Calculations on KYbSiS4 [P21] with r2SCAN meta-GGA yield a net moment of 0.00 μB per atom. Calculations on rhombohedral Na2CeCo3F12 (sodium cerium cobalt fluoride) [R-3m] with r2SCAN+U yield a net moment of 0.17 μB per atom.